HSE06-D3(BJ)//r²SCAN+rVV10 predicts that dichlorobis(cyclopentadienyl)hafnium adsorbed on a full inhibitor layer of acetylacetone (enol) (bound by Hacac + NH2* → C5H7O2* + NH3; 3.4 per nm²) on amorphous Si3N4 surface with 4.3 NH2 nm⁻² and 4.3 NH nm⁻² (1.16 nm² of surface per supercell) (remark: not checked against measurements; one patch of a glass that a learned potential made; the slab has a lower form) has a molecular E_ads, negative for exothermic adsorption of -0.81 eV. ωB97M-V//r²SCAN+rVV10 predicts that MoO2Cl2 adsorbed on a full inhibitor layer of 1,2,4-triazole (bound by triazole + OH* → C2H2N3* + H2O; 2.7 per nm²), less one molecule per cell, on amorphous Al2O3 with 7.2 OH per nm² (1.11 nm² cell) (remark: not checked against measurements; one patch of a glass that a learned potential made; the slab has a lower form) has a molecular E_ads, negative for exothermic adsorption of -1.43 eV. optB88-vdW//r²SCAN+rVV10 predicts that MoF6 adsorbed on a full inhibitor layer of acetic acid (bound by AcOH → C2H3O2* + ½ H2; 5.6 per nm²), less one molecule per cell, on bare (100) face of TiN (1.78 nm² of surface per supercell) (remark: not checked against measurements) has a molecular E_ads, negative for exothermic adsorption of -3.47 eV. rev-vdW-DF2//r²SCAN+rVV10 gives 3-hexyne adsorbed on methylated a-SiO2 slab modeling SiOCH, bearing 2.8 Si-CH3 groups and 1.4 OH groups per nm² (1.45 nm² of surface per supercell) (remark: not checked against measurements; one patch of a glass that a learned potential made; the slab may have a lower form) a molecular E_ads, negative for exothermic adsorption of -0.73 eV.